Simulation summary

Crystal, Space group, Theory, Volume per atom [Å3/atom]
RaPtI₆, "F4̄3m, No. 216", r²SCAN+rVV10, 41.7
NaCaAs, "Pnma, No. 62", r²SCAN+rVV10, 26.0
As₈P₈Te₄, "P2₁/c, No. 14", r2SCAN meta-GGA, 29.0
Cs₃Ag₄C₁₆Cl₇, "Pm, No. 6", r²SCAN+rVV10, 17.9